Relaxed structures from a DFT study of an O vacancy near the interface of SiO2 on Si(001) (model 3)

They can include metastable forms and reference structures, such as a clean host or a free molecule. Learned potentials proposed many of the starting structures, and made any amorphous part.

A reaction's end (H9NO68Si133), relaxed in r2SCAN:
211
Lattice="10.8886 0 0 0 10.8886 0 0.5359 0.1607 30.0152" pbc="T T T"
O 2.798 8.211 0.148
O 8.304 2.721 0.24
Si 4.4 4.113 0.641
Si 1.649 7.114 0.607
Si 3.918 9.332 0.628
Si 1.285 1.304 0.719
Si 9.137 9.117 0.748
Si 7.24 1.576 0.779
Si 9.421 3.789 0.827
Si 7.443 7.398 0.768
Si 2.811 5.423 1.846
Si 5.566 8.229 1.943
Si 2.823 0.054 1.977
Si 8.313 5.537 1.966
Si 0.083 8.222 1.974
Si 5.669 2.784 2.069
Si 8.292 10.861 2.101
Si 10.916 2.63 2.173
Si 4.214 1.406 3.341
Si 1.472 4.104 3.32
Si 4.206 6.784 3.263
Si 6.971 4.188 3.405
Si 9.699 6.81 3.381
Si 1.442 9.59 3.351
Si 6.826 9.587 3.413
Si 9.614 1.289 3.526
Si 2.836 8.175 4.64
Si 2.837 2.762 4.699
Si 0.147 5.453 4.739
Si 5.54 5.494 4.727
Si 8.262 8.189 4.696
Si 5.518 0.062 4.774
Si 8.276 2.761 4.768
Si 0.129 10.87 4.822
Si 1.483 1.402 6.1
Si 6.895 1.419 6.121
Si 4.185 4.125 6.084
Si 9.662 4.102 6.107
Si 1.498 6.84 6.069
Si 6.909 6.849 6.09
Si 4.155 9.542 6.07
Si 9.61 9.521 6.116
Si 8.275 5.468 7.436
Si 5.537 8.212 7.446
Si 10.997 8.171 7.442
Si 2.818 10.912 7.449
Si 11.005 2.743 7.475
Si 5.537 2.778 7.461
Si 2.835 5.489 7.457
Si 8.266 10.924 7.461
Si 4.173 1.408 8.793
Si 9.626 1.39 8.841
Si 1.474 4.115 8.818
Si 6.915 4.125 8.82
Si 9.639 6.816 8.8
Si 4.191 6.853 8.833
Si 1.447 9.552 8.807
Si 6.884 9.58 8.818
Si 8.257 8.18 10.129
Si 5.521 0.081 10.163
Si 2.842 2.764 10.178
Si 8.253 2.757 10.201
Si 5.562 5.485 10.183
Si 10.985 5.454 10.169
Si 2.814 8.223 10.19
Si 10.993 10.906 10.186
Si 1.49 1.389 11.527
Si 1.469 6.802 11.52
Si 6.923 6.845 11.542
Si 9.591 9.529 11.497
Si 4.162 9.642 11.537
Si 6.841 1.432 11.57
Si 4.217 4.117 11.554
Si 9.621 4.121 11.558
Si 10.927 8.122 12.825
Si 5.551 8.271 12.817
Si 8.185 10.875 12.827
Si 11.016 2.741 12.854
Si 2.877 5.486 12.898
Si 8.242 5.463 12.946
Si 2.842 0.107 12.977
Si 5.526 2.807 13.023
Si 9.555 1.366 14.083
Si 1.408 9.49 14.099
Si 1.514 4.082 14.213
Si 4.237 6.957 14.196
Si 9.606 6.815 14.298
Si 6.847 9.568 14.279
Si 6.876 4.199 14.424
Si 4.17 1.492 14.472
Si 10.864 10.788 15.349
Si 11.065 5.443 15.535
Si 2.754 8.216 15.507
Si 8.32 2.696 15.577
Si 8.221 8.192 15.624
Si 5.601 5.8 15.721
Si 5.568 10.946 15.743
Si 2.976 3.103 15.83
O 1.042 0.88 16.128
Si 10.092 3.692 16.747
Si 1.904 6.439 16.762
Si 3.984 9.621 16.907
Si 9.452 9.7 16.851
Si 7.325 1.102 17.017
Si 4.007 4.781 17.044
Si 0.761 2.025 17.235
Si 6.913 7.099 17.25
O 2.271 2.633 17.31
O 8.41 10.831 17.463
O 5.32 3.844 17.709
H 3.103 10.525 17.703
H 9.742 4.063 18.132
O 10.187 8.889 18.083
O 1.206 6.959 18.218
O 6.932 1.89 18.405
Si 5.394 8.508 18.366
O 11.122 1.265 18.564
Si 6.386 3.368 18.794
N 3.397 4.95 18.883
O 9.602 6.409 18.93
Si 10.744 7.574 18.867
O 7.614 4.427 18.985
H 2.397 5.107 18.983
Si 8.025 6.007 19.118
H 3.844 5.797 19.25
O 6.027 9.758 19.255
H 3.655 4.163 19.476
O 4.752 7.487 19.536
Si 10.873 1.208 20.147
O 5.621 3.263 20.222
O 11.138 8.075 20.362
O 9.293 1.12 20.531
O 4.725 0.797 20.677
O 7.739 6.369 20.7
Si 5.666 10.376 20.709
O 0.686 10.738 20.706
O 0.61 2.559 20.762
O 3.195 2.865 21.068
Si 4.713 2.333 21.175
Si 4.559 7.67 21.15
Si 10.954 9.365 21.315
O 1.596 4.908 21.442
O 7.032 10.812 21.429
O 3.046 7.193 21.471
O 4.858 9.216 21.523
O 9.359 9.597 21.549
Si 8.605 0.14 21.633
Si 1.733 3.281 21.651
O 5.541 6.707 21.986
Si 7.045 6.132 22.147
Si 2.344 6.029 22.352
O 7.009 4.564 22.581
O 5.292 2.505 22.672
O 0.79 9.106 22.729
O 8.822 0.789 23.09
O 3.504 5.203 23.119
O 1.492 2.802 23.165
O 7.746 6.964 23.349
Si 6.262 3.479 23.537
O 1.373 6.668 23.461
H 1.959 3.221 23.897
Si 0.683 8.053 23.944
O 7.291 2.534 24.34
O 10.046 7.727 24.279
Si 8.132 1.158 24.495
O 5.378 4.287 24.629
Si 3.97 5.072 24.656
Si 8.597 7.211 24.704
O 7.174 10.806 24.95
O 1.39 8.658 25.243
O 2.784 4.185 25.328
O 4.114 6.53 25.319
O 9.34 1.418 25.533
O 8.714 5.803 25.512
O 7.962 8.362 25.662
O 5.441 8.816 25.732
Si 6.886 9.545 25.938
H 2.877 10.592 25.904
O 0.77 2.697 26.164
Si 4.557 7.635 26.424
Si 2.162 9.429 26.437
Si 10.171 2.23 26.649
Si 2.051 3.563 26.633
O 9.358 3.601 26.978
Si 8.974 5.181 26.988
O 3.238 8.35 27.038
O 3.126 2.603 27.355
O 5.293 4.151 27.417
O 6.932 10.159 27.443
O 5.412 6.827 27.546
O 1.097 9.941 27.546
O 1.648 4.786 27.597
O 5.394 1.443 27.727
O 10.196 6.026 27.669
O 7.613 5.352 27.835
O 10.375 1.192 27.881
Si 4.584 2.81 28.02
Si 6.03 5.436 28.111
Si 6.152 0.224 28.498
Si 0.58 5.532 28.555
Si 11.041 10.764 28.575
O 9.925 9.754 29.186
O 1.365 6.736 29.29
H 7.692 7.323 29.348
O 5.076 10.2 29.295
O 7.205 0.922 29.495
O 4.436 3.1 29.606
O 10.894 4.453 29.602
O 5.771 5.349 29.713
H 2.341 2.423 29.755
O 0.992 0.339 29.871

A reaction's end (H9NO68Si133), relaxed in r2SCAN:
211
Lattice="10.8886 0 0 0 10.8886 0 0.5359 0.1607 30.0152" pbc="T T T"
O 2.83 8.17 0.143
O 8.337 2.682 0.242
Si 4.426 4.082 0.641
Si 1.677 7.078 0.603
Si 3.95 9.293 0.619
Si 1.306 1.269 0.718
Si 9.162 9.077 0.743
Si 7.269 1.539 0.774
Si 9.452 3.752 0.829
Si 7.473 7.357 0.763
Si 2.84 5.388 1.845
Si 5.596 8.188 1.937
Si 2.85 0.012 1.966
Si 8.344 5.498 1.963
Si 0.113 8.185 1.968
Si 5.699 2.746 2.062
Si 8.321 10.822 2.096
Si 0.061 2.598 2.176
Si 4.245 1.361 3.328
Si 1.508 4.066 3.32
Si 4.241 6.741 3.259
Si 1.476 9.546 3.346
Si 7.007 4.144 3.398
Si 9.734 6.768 3.375
Si 6.859 9.543 3.406
Si 9.649 1.245 3.519
Si 2.872 8.13 4.635
Si 2.874 2.715 4.691
Si 0.181 5.411 4.736
Si 5.579 5.447 4.719
Si 8.297 8.145 4.688
Si 8.311 2.717 4.76
Si 0.164 10.825 4.816
Si 5.549 10.906 4.764
Si 1.521 1.354 6.092
Si 6.93 1.372 6.107
Si 4.231 4.071 6.071
Si 9.7 4.054 6.099
Si 1.538 6.792 6.066
Si 6.948 6.802 6.081
Si 4.192 9.495 6.063
Si 9.646 9.473 6.11
Si 2.884 5.431 7.44
Si 8.315 5.421 7.428
Si 0.146 8.121 7.436
Si 5.577 8.163 7.436
Si 2.854 10.861 7.441
Si 8.299 10.879 7.447
Si 0.157 2.695 7.466
Si 5.577 2.724 7.457
Si 4.214 1.346 8.787
Si 9.663 1.338 8.825
Si 1.532 4.056 8.802
Si 6.96 4.073 8.809
Si 4.233 6.796 8.816
Si 9.684 6.76 8.797
Si 1.483 9.504 8.801
Si 6.925 9.531 8.807
Si 11.058 5.402 10.149
Si 8.305 8.139 10.116
Si 2.879 2.692 10.175
Si 8.305 2.712 10.19
Si 5.608 5.433 10.168
Si 2.85 8.158 10.168
Si 5.554 10.902 10.161
Si 11.02 10.853 10.177
Si 1.513 1.319 11.528
Si 6.89 1.374 11.54
Si 4.253 4.064 11.526
Si 9.717 4.06 11.53
Si 1.509 6.761 11.525
Si 6.971 6.805 11.516
Si 9.637 9.473 11.505
Si 4.188 9.555 11.525
Si 5.579 8.193 12.818
Si 8.222 10.823 12.815
Si 11.066 2.674 12.886
Si 2.918 5.428 12.883
Si 8.381 5.465 12.861
Si 10.977 8.079 12.859
Si 5.568 2.747 12.969
Si 2.817 10.857 12.955
Si 9.615 1.256 14.104
Si 1.573 4.05 14.231
Si 7.052 4.146 14.232
Si 4.293 6.845 14.211
Si 1.438 9.371 14.229
Si 4.174 1.356 14.331
Si 9.674 6.783 14.347
Si 6.885 9.505 14.252
Si 8.386 2.692 15.489
Si 5.9 5.729 15.536
Si 10.877 10.707 15.494
Si 11.119 5.378 15.612
Si 2.834 8.055 15.606
Si 5.538 10.879 15.637
Si 3.049 2.911 15.714
Si 8.272 8.212 15.662
O 1.059 0.889 16.135
Si 4.385 4.522 16.654
Si 7.142 1.253 16.837
Si 10.09 3.65 16.789
H 3.314 5.546 16.807
Si 3.987 9.61 16.895
Si 9.266 9.846 17.003
Si 1.531 6.697 17.082
O 2.342 2.645 17.23
Si 6.885 7.121 17.225
Si 0.824 2.036 17.257
O 8.228 0.163 17.372
O 0.494 7.853 17.649
H 3.058 10.54 17.598
O 6.583 2.079 18.131
H 9.662 4.039 18.145
O 4.928 4.143 18.159
Si 5.361 8.521 18.387
O 9.462 9.196 18.513
O 0.339 1.252 18.589
N 1.956 5.986 18.578
H 2.577 5.207 18.71
Si 6.219 3.469 18.863
O 7.504 4.467 18.899
O 9.489 6.498 18.941
Si 10.345 7.882 18.881
Si 7.925 6.036 19.115
O 6.004 9.778 19.254
H 1.907 6.551 19.413
O 4.766 7.489 19.54
Si 10.906 1.223 20.166
O 11.088 8.157 20.302
O 5.77 3.16 20.368
O 9.312 1.11 20.497
O 4.701 0.775 20.745
O 7.673 6.322 20.711
Si 5.658 10.366 20.728
O 0.607 2.586 20.773
O 0.715 10.77 20.768
O 3.214 2.891 21.044
Si 4.555 7.644 21.146
Si 4.703 2.319 21.233
Si 10.969 9.396 21.35
O 7.046 10.806 21.408
O 1.588 4.913 21.497
O 3.033 7.19 21.483
O 4.874 9.188 21.536
Si 8.611 0.168 21.628
Si 1.76 3.289 21.644
O 9.388 9.634 21.639
O 5.514 6.689 22.018
Si 7.008 6.099 22.175
Si 2.366 6.017 22.384
O 6.982 4.537 22.625
O 0.841 9.057 22.722
O 5.226 2.492 22.759
O 8.795 0.876 23.062
O 1.541 2.76 23.149
O 3.535 5.195 23.137
O 7.746 6.936 23.353
O 1.419 6.651 23.521
Si 6.231 3.461 23.588
H 2.011 3.172 23.882
Si 0.704 8.032 23.959
O 10.057 7.709 24.253
O 7.258 2.522 24.403
Si 8.127 1.159 24.496
O 5.383 4.297 24.688
Si 3.97 5.066 24.68
Si 8.613 7.188 24.696
O 7.202 10.772 24.926
O 2.785 4.162 25.332
O 4.093 6.524 25.347
O 1.375 8.662 25.266
O 9.345 1.398 25.531
O 8.748 5.783 25.509
O 7.984 8.335 25.661
O 5.462 8.793 25.735
Si 6.909 9.522 25.926
H 2.885 10.591 25.892
O 0.78 2.661 26.173
Si 4.565 7.627 26.437
Si 2.175 9.432 26.441
Si 2.06 3.532 26.633
Si 10.175 2.205 26.65
O 9.371 3.58 26.982
Si 8.989 5.16 26.986
O 3.256 8.361 27.048
O 3.14 2.577 27.358
O 5.302 4.129 27.429
O 6.959 10.146 27.427
O 1.659 4.757 27.596
O 5.415 6.811 27.561
O 1.125 9.947 27.562
O 5.409 1.418 27.733
O 10.206 5.999 27.684
O 7.621 5.337 27.822
O 10.367 1.167 27.887
Si 4.596 2.785 28.023
Si 6.041 5.417 28.111
Si 6.176 0.198 28.49
Si 0.596 5.501 28.557
Si 11.044 10.746 28.581
O 9.939 9.715 29.18
O 1.388 6.704 29.291
H 7.723 7.281 29.345
O 5.11 10.161 29.289
O 7.232 0.891 29.49
O 4.451 3.071 29.611
O 10.925 4.418 29.607
H 2.364 2.372 29.741
O 5.796 5.321 29.717
O 0.972 0.319 29.894

A reaction's end (H9NO68Si133), relaxed in r2SCAN:
211
Lattice="10.8886 0 0 0 10.8886 0 0.5359 0.1607 30.0152" pbc="T T T"
O 8.304 2.728 0.244
O 2.797 8.218 0.15
Si 4.402 4.12 0.643
Si 1.647 7.122 0.609
Si 3.918 9.34 0.631
Si 1.285 1.315 0.723
Si 7.24 1.583 0.783
Si 9.42 3.798 0.831
Si 7.444 7.407 0.772
Si 9.138 9.125 0.752
Si 2.811 5.431 1.847
Si 5.565 8.238 1.946
Si 2.822 0.062 1.98
Si 8.312 5.545 1.971
Si 0.084 8.23 1.978
Si 5.67 2.792 2.073
Si 8.293 10.869 2.106
Si 10.915 2.64 2.178
Si 4.214 1.414 3.345
Si 1.472 4.113 3.324
Si 4.206 6.791 3.266
Si 6.971 4.196 3.41
Si 9.699 6.818 3.385
Si 1.442 9.598 3.356
Si 6.826 9.595 3.417
Si 9.614 1.298 3.53
Si 2.837 8.183 4.644
Si 2.838 2.771 4.704
Si 0.148 5.462 4.744
Si 5.54 5.502 4.731
Si 8.263 8.197 4.7
Si 5.519 0.07 4.778
Si 8.276 2.77 4.773
Si 0.13 10.879 4.826
Si 1.483 1.41 6.104
Si 6.896 1.427 6.126
Si 4.186 4.134 6.089
Si 9.663 4.11 6.112
Si 1.499 6.849 6.074
Si 6.909 6.857 6.094
Si 9.611 9.53 6.121
Si 4.156 9.55 6.075
Si 8.276 5.476 7.441
Si 10.998 8.18 7.447
Si 8.267 0.044 7.467
Si 5.538 2.787 7.466
Si 11.006 2.751 7.48
Si 2.836 5.497 7.463
Si 5.538 8.22 7.451
Si 2.819 10.92 7.453
Si 4.173 1.416 8.798
Si 9.627 1.399 8.847
Si 1.475 4.122 8.823
Si 6.916 4.134 8.826
Si 9.641 6.824 8.805
Si 4.192 6.863 8.839
Si 1.448 9.562 8.813
Si 6.884 9.588 8.823
Si 8.258 8.188 10.133
Si 5.522 0.09 10.168
Si 2.842 2.771 10.184
Si 8.255 2.767 10.208
Si 5.563 5.494 10.189
Si 10.987 5.462 10.174
Si 2.816 8.234 10.196
Si 10.995 10.915 10.193
Si 1.491 1.397 11.536
Si 1.471 6.81 11.523
Si 6.926 6.854 11.548
Si 9.592 9.537 11.501
Si 4.163 9.654 11.544
Si 6.842 1.44 11.575
Si 4.217 4.125 11.558
Si 9.624 4.13 11.565
Si 10.929 8.129 12.828
Si 5.554 8.282 12.821
Si 8.187 10.884 12.831
Si 11.017 2.75 12.865
Si 2.878 5.494 12.902
Si 2.844 0.117 12.989
Si 5.525 2.815 13.027
Si 8.245 5.471 12.954
Si 9.555 1.372 14.091
Si 1.408 9.493 14.105
Si 1.516 4.094 14.225
Si 4.24 6.965 14.196
Si 9.612 6.825 14.305
Si 6.85 9.579 14.284
Si 6.877 4.204 14.426
Si 4.172 1.507 14.484
Si 10.865 10.792 15.356
Si 11.066 5.452 15.55
Si 2.754 8.217 15.511
Si 8.315 2.7 15.584
Si 8.227 8.203 15.628
Si 5.612 5.813 15.718
Si 5.568 10.955 15.748
Si 2.984 3.128 15.845
O 1.046 0.886 16.129
Si 10.087 3.696 16.752
Si 1.909 6.442 16.779
Si 3.987 9.624 16.903
Si 9.455 9.708 16.862
Si 7.322 1.108 17.03
Si 4.018 4.823 17.058
Si 0.753 2.026 17.235
Si 6.924 7.103 17.249
O 2.264 2.64 17.32
O 8.413 10.84 17.474
O 5.329 3.866 17.704
H 3.107 10.523 17.707
H 9.739 4.06 18.14
O 10.192 8.891 18.09
O 1.224 6.973 18.236
O 6.921 1.898 18.416
Si 5.392 8.501 18.357
O 11.119 1.268 18.567
Si 6.379 3.379 18.8
H 2.711 4.021 18.907
N 3.33 4.833 18.89
O 9.611 6.408 18.928
Si 10.749 7.577 18.876
O 7.61 4.431 19.004
H 2.781 5.651 19.148
Si 8.032 6.011 19.123
O 6.026 9.754 19.243
O 4.739 7.475 19.5
H 4.041 4.667 19.6
Si 10.86 1.203 20.15
O 5.578 3.286 20.214
O 11.136 8.073 20.374
O 9.278 1.103 20.525
O 4.735 0.799 20.664
O 7.751 6.382 20.704
Si 5.656 10.363 20.699
O 0.679 10.736 20.707
O 0.591 2.554 20.771
O 3.168 2.827 21.114
Si 4.541 7.649 21.108
Si 4.697 2.33 21.175
Si 10.952 9.365 21.325
O 3.03 7.166 21.441
O 7.023 10.78 21.434
O 1.581 4.893 21.462
O 4.83 9.2 21.492
Si 8.593 0.127 21.634
O 9.359 9.59 21.562
Si 1.709 3.267 21.678
O 5.528 6.696 21.952
Si 7.034 6.138 22.14
Si 2.338 6.021 22.353
O 7.007 4.568 22.573
O 5.306 2.501 22.661
O 0.795 9.111 22.737
O 8.81 0.791 23.084
O 3.504 5.203 23.119
O 1.442 2.8 23.19
O 7.713 6.971 23.355
Si 6.264 3.482 23.53
O 1.38 6.673 23.465
H 1.915 3.214 23.921
Si 0.675 8.05 23.945
O 10.033 7.716 24.25
O 7.295 2.544 24.34
Si 8.132 1.166 24.493
O 5.376 4.285 24.623
Si 3.971 5.073 24.655
Si 8.585 7.215 24.698
O 7.173 10.817 24.957
O 2.784 4.192 25.333
O 4.12 6.533 25.316
O 1.359 8.647 25.261
O 9.347 1.425 25.524
O 8.706 5.81 25.511
O 7.968 8.373 25.659
O 5.445 8.822 25.734
Si 6.888 9.553 25.941
H 2.862 10.584 25.881
O 0.773 2.706 26.171
Si 4.558 7.639 26.421
Si 2.152 9.427 26.435
Si 10.17 2.237 26.646
Si 2.054 3.57 26.639
O 9.355 3.606 26.975
Si 8.973 5.187 26.986
O 3.236 8.352 27.031
O 3.13 2.609 27.359
O 5.297 4.156 27.418
O 6.934 10.163 27.448
O 5.412 6.833 27.547
O 1.653 4.793 27.605
O 1.103 9.95 27.553
O 5.398 1.448 27.728
O 10.198 6.029 27.663
O 7.615 5.36 27.839
O 10.37 1.195 27.877
Si 4.588 2.816 28.022
Si 6.032 5.443 28.112
Si 6.154 0.229 28.501
Si 0.579 5.539 28.557
Si 11.041 10.773 28.577
O 9.927 9.762 29.191
O 1.361 6.746 29.293
O 5.076 10.207 29.298
H 7.692 7.331 29.353
O 7.206 0.928 29.5
O 4.442 3.105 29.608
O 10.89 4.462 29.604
O 5.771 5.356 29.714
H 2.345 2.437 29.763
O 0.99 0.356 29.871

A reaction's end (H9NO68Si133), relaxed in r2SCAN:
211
Lattice="10.8886 0 0 0 10.8886 0 0.5359 0.1607 30.0152" pbc="T T T"
O 8.294 2.728 0.249
O 2.787 8.215 0.158
Si 4.377 4.124 0.645
Si 1.635 7.121 0.613
Si 3.905 9.339 0.636
Si 1.266 1.307 0.725
Si 7.224 1.585 0.781
Si 9.41 3.797 0.834
Si 7.427 7.404 0.774
Si 9.117 9.123 0.753
Si 2.796 5.432 1.857
Si 2.808 0.059 1.982
Si 8.299 5.543 1.97
Si 0.068 8.229 1.976
Si 5.552 8.235 1.952
Si 5.652 2.791 2.068
Si 8.276 10.868 2.106
Si 10.906 2.64 2.181
Si 4.203 1.41 3.343
Si 1.462 4.11 3.33
Si 4.195 6.788 3.272
Si 6.959 4.191 3.406
Si 9.687 6.814 3.383
Si 1.43 9.593 3.354
Si 6.815 9.591 3.42
Si 9.604 1.293 3.529
Si 2.825 8.181 4.646
Si 2.83 2.765 4.704
Si 0.134 5.459 4.744
Si 5.533 5.495 4.733
Si 8.254 8.191 4.7
Si 5.507 0.067 4.779
Si 8.265 2.765 4.77
Si 0.12 10.873 4.826
Si 1.477 1.403 6.104
Si 6.888 1.421 6.124
Si 4.182 4.122 6.089
Si 9.653 4.104 6.11
Si 1.487 6.845 6.074
Si 6.902 6.85 6.094
Si 4.146 9.546 6.075
Si 9.605 9.521 6.119
Si 8.269 5.469 7.443
Si 5.53 8.214 7.448
Si 10.999 2.744 7.475
Si 5.534 2.776 7.472
Si 2.828 5.488 7.452
Si 10.99 8.174 7.453
Si 2.813 10.915 7.457
Si 8.261 10.923 7.46
Si 4.173 1.402 8.807
Si 9.623 1.387 8.838
Si 1.475 4.113 8.814
Si 6.913 4.125 8.831
Si 9.634 6.815 8.81
Si 4.18 6.851 8.827
Si 1.443 9.557 8.817
Si 6.883 9.579 8.818
Si 8.249 8.181 10.136
Si 5.526 0.07 10.174
Si 8.257 2.748 10.205
Si 2.841 2.767 10.182
Si 5.546 5.487 10.179
Si 10.992 5.45 10.167
Si 2.813 8.22 10.19
Si 10.989 10.914 10.194
Si 1.493 1.398 11.534
Si 1.469 6.801 11.521
Si 6.897 6.848 11.538
Si 9.586 9.534 11.499
Si 4.174 9.616 11.544
Si 6.845 1.427 11.579
Si 4.214 4.12 11.561
Si 9.645 4.103 11.552
Si 10.925 8.124 12.819
Si 8.187 10.872 12.842
Si 11.038 2.747 12.891
Si 8.233 5.443 12.884
Si 2.876 5.491 12.909
Si 5.544 8.253 12.87
Si 2.861 0.102 12.952
Si 5.523 2.804 13.024
Si 9.569 1.354 14.097
Si 1.427 9.498 14.069
Si 9.552 6.807 14.233
Si 1.541 4.111 14.26
Si 4.226 6.92 14.26
Si 6.851 9.574 14.311
Si 6.919 4.186 14.391
Si 4.17 1.474 14.46
Si 10.896 10.775 15.346
Si 10.949 5.436 15.491
Si 2.762 8.267 15.514
Si 8.321 2.675 15.584
Si 8.223 8.161 15.621
Si 5.693 5.785 15.725
Si 5.581 0.086 15.772
Si 3.018 3.075 15.85
O 1.049 0.885 16.131
Si 1.59 6.649 16.722
Si 10.077 3.68 16.756
Si 9.492 9.646 16.821
H 2.638 5.613 16.853
Si 3.988 9.666 16.925
Si 7.382 1.077 17.062
Si 4.513 4.383 17.073
Si 0.764 2.03 17.239
O 2.265 2.656 17.304
Si 6.91 7.126 17.291
O 8.434 10.758 17.377
O 5.66 3.28 17.528
H 3.094 10.572 17.701
H 9.752 4.087 18.133
O 10.133 8.912 18.14
O 1.132 7.063 18.248
Si 5.391 8.57 18.398
O 11.109 1.26 18.556
O 7.282 1.752 18.562
N 4.033 4.961 18.614
H 3.59 5.855 18.745
Si 6.594 3.192 18.848
O 7.656 4.415 18.976
O 9.574 6.423 18.981
Si 10.676 7.617 18.951
Si 8.001 6.002 19.149
H 3.623 4.281 19.242
O 6.034 9.826 19.267
O 4.704 7.608 19.548
Si 10.892 1.248 20.151
O 5.764 3.139 20.219
O 11.084 8.111 20.436
O 9.323 1.199 20.576
O 4.662 0.795 20.71
O 0.662 2.606 20.697
O 7.702 6.356 20.721
Si 5.663 10.417 20.736
O 0.686 10.771 20.722
O 3.245 2.979 20.949
Si 4.714 2.352 21.149
Si 4.541 7.712 21.16
O 1.594 4.972 21.41
Si 10.929 9.426 21.364
O 7.024 10.919 21.427
O 3.019 7.287 21.508
Si 1.786 3.35 21.57
O 4.915 9.238 21.573
O 9.336 9.674 21.579
Si 8.596 0.224 21.654
O 5.498 6.709 21.979
Si 6.993 6.134 22.164
Si 2.317 6.088 22.337
O 6.969 4.568 22.601
O 5.223 2.543 22.673
O 0.758 9.174 22.782
O 8.797 0.86 23.118
O 1.585 2.814 23.074
O 3.464 5.26 23.123
O 1.319 6.702 23.441
O 7.692 6.969 23.366
Si 6.2 3.495 23.55
H 2.013 3.247 23.82
Si 0.639 8.076 23.958
O 9.995 7.756 24.267
O 7.212 2.546 24.372
Si 8.08 1.187 24.519
O 5.325 4.32 24.639
Si 3.92 5.107 24.657
Si 8.557 7.225 24.71
O 7.14 10.813 24.949
O 2.736 4.205 25.315
O 4.06 6.554 25.345
O 1.337 8.634 25.285
O 8.699 5.822 25.524
O 9.275 1.444 25.574
O 7.924 8.37 25.676
O 5.405 8.833 25.745
Si 6.852 9.558 25.943
H 2.824 10.595 25.878
O 0.733 2.703 26.163
Si 4.519 7.657 26.442
Si 2.123 9.439 26.446
Si 2.014 3.576 26.62
Si 10.135 2.251 26.67
O 9.34 3.629 27.007
Si 8.95 5.207 27.003
O 3.21 8.381 27.063
O 3.097 2.627 27.347
O 5.27 4.166 27.425
O 6.905 10.179 27.446
O 1.609 4.799 27.586
O 5.377 6.846 27.562
O 1.072 9.97 27.561
O 5.359 1.458 27.74
O 10.165 6.053 27.697
O 7.583 5.379 27.842
O 10.348 1.215 27.905
Si 4.551 2.829 28.021
Si 6.001 5.454 28.117
Si 6.128 0.241 28.502
Si 0.558 5.545 28.56
Si 11.011 10.782 28.589
O 9.895 9.764 29.192
O 1.357 6.741 29.296
O 5.062 10.211 29.307
H 7.672 7.331 29.356
O 7.186 0.939 29.496
O 4.398 3.12 29.608
O 10.885 4.462 29.613
H 2.318 2.412 29.745
O 5.747 5.362 29.721
O 0.953 0.342 29.898
